First-principles data

CuSb₂ (Pnnm) by AM05 => DOS near E_F (about ±0.4 eV) 0.465 states/eV per atom
LiSe8 (C2/m) by HSE06+D3(BJ) => DOS near E_F (about ±0.4 eV) 0.208 states/eV per atom
TiFeCoSi (I-4m2) by TM => DOS near E_F (about ±0.4 eV) 0.451 states/eV per atom, DOS spin polarization near E_F 93.90 %, largest single-site spin moment (m_max) 0.622 μ_B
BaSrBi₁₀ (C2/m), applied [010]–[100] shear of +6.75% by r2SCAN (remark: doubtful: it relaxed to a cell whose proportions differ from the given one's by over 8%) => DOS near E_F (about ±0.4 eV) 0.425 states/eV per atom, strain-induced change in total energy 5.621 meV atom⁻¹, τ 0.757 GPa
Pd₄S (tetrapalladium sulfide) (P-42₁c) by optB88-vdW => DOS near E_F (about ±0.4 eV) 0.631 states/eV per atom
Sr3ZrAl2O9 (P-3m1) by HSEsol => DOS near E_F (about ±0.4 eV) 0.383 states/eV per atom
Ta₂W₂Ru (P-1) by HSE06 => DOS near E_F (about ±0.4 eV) 0.564 states/eV per atom
GaAl₆P₃As₄ (C2/m) by SCAN+rVV10 => DOS near E_F (about ±0.4 eV) 0.325 states/eV per atom
Ti₈PbGe₃ (Imm2) by HISS => DOS near E_F (about ±0.4 eV) 0.387 states/eV per atom
HfTa₂W₃C₆ (P4mm) by r2SCAN => DOS near E_F (about ±0.4 eV) 0.378 states/eV per atom
InAgCu₂Sn₈ (I4/mmm) by HSE06 => DOS near E_F (about ±0.4 eV) 0.365 states/eV per atom, second-order elastic constant C11 82.89 GPa, second-order elastic constant C12 37.52 GPa, second-order elastic constant C13 49.94 GPa, second-order elastic constant C33 65.33 GPa, second-order elastic constant C44 -7.91 GPa
cubic titanium trialuminide by SCAN => DOS near E_F (about ±0.4 eV) 0.530 states/eV per atom
ZrV2GaN (Cmcm) by PBEsol => DOS near E_F (about ±0.4 eV) 0.753 states/eV per atom, Voigt–Reuss–Hill shear modulus 74.70 GPa, isotropic Young's modulus in the Voigt–Reuss–Hill (VRH) scheme 194.7 GPa, highest zone-center phonon frequency of the computed cell 610.0 cm-1, mixing energy relative to Zr₃GaN and V₃GaN in the Cmcm structure 85.47 meV atom⁻¹, ν_VRH 0.303
HfAg (P4/nmm) by v2-sregTM => DOS near E_F (about ±0.4 eV) 0.512 states/eV per atom
W2Nb4C5Si (P3m1) by r2SCAN+SOC => DOS near E_F (about ±0.4 eV) 0.511 states/eV per atom
Ta2Nb2Ru (I4/mmm) by PBEsol (remark: doubtful: it relaxed to a cell whose proportions differ from the given one's by over 8%) => DOS near E_F (about ±0.4 eV) 0.623 states/eV per atom